Computed values

compound & symmetry & case & theory & remark & bond distance r_Si–N (bond stretched most by the load, compressive strain 25.5%) [Å] \\
\hline
Si3N4 & P63/m & β-Si3N4-type structure, in compression along [2-1-10], other stresses relaxed & r²SCAN & the structure may change to another form before the highest stress & 1.793 \\